Calculated properties

formula & system & theory & remark & initial-state ΔBE(In 1s) vs. the In mean in the defect-free film [eV] & initial-state indium 1s core-electron binding energy minus that of the same atom without the defect [eV] \\
\hline
amorphous In-Zn oxide (In:Zn = 1:2) & In atom (bonded to 5 O and 1 H; to 5 O without the defect; 2.12 Å from the defect) at an O vacancy holding one H (charge +1; as H on metal; the missing O was bonded to 2 In and 2 Zn; nearest metals Zn at 2.0 Å, Zn at 2.1 Å, In at 2.1 Å, In at 2.4 Å and Zn at 3.4 Å) & r2SCAN meta-GGA & not checked against measurements; a learned potential made the glass; without the cell's charged background, about 0.2 eV higher per unit of positive charge; with the core hole its sign may differ & 0.22 & 0.42 \\
a-InGaO (In:Ga = 2:1) & In atom (bonded to 5 O; 3.63 Å from the defect) at interstitial H (charge +1; as a hydroxyl; nearest metals Ga at 2.4 Å, In at 2.7 Å, Ga at 2.8 Å, Ga at 3.0 Å and In at 3.2 Å) & r2SCAN meta-GGA & not checked against measurements; a learned potential made the glass; without the cell's charged background, about 0.2 eV higher per unit of positive charge; with the core hole its sign may differ & 0.26 & 0.02 \\
amorphous In-Ga-Zn-O (In:Ga:Zn = 10:1:1) & In atom (bonded to 5 O; 3.64 Å from the defect) at an O vacancy holding two H (charge +2; as one H on metal and a hydroxyl; the missing O was bonded to 3 In; nearest metals In at 1.8 Å, In at 2.3 Å, In at 2.3 Å, In at 3.2 Å and In at 3.6 Å) & r2SCAN meta-GGA & not checked against measurements; a learned potential made the glass; without the cell's charged background, about 0.2 eV higher per unit of positive charge; with the core hole its sign may differ & 0.26 & 0.18 \\
amorphous In-Ga-Zn oxide (In:Ga:Zn = 5:1:6) & In atom (bonded to 6 O; 3.59 Å from the defect) at an O vacancy (charge 0; the missing O was bonded to 1 In and 3 Zn; nearest metals In at 1.5 Å, Zn at 1.8 Å, Zn at 1.9 Å, Zn at 2.6 Å and Zn at 3.0 Å) & r2SCAN meta-GGA & not checked against measurements; a learned potential made the glass; with the core hole its sign may differ & -0.41 & -0.07 \\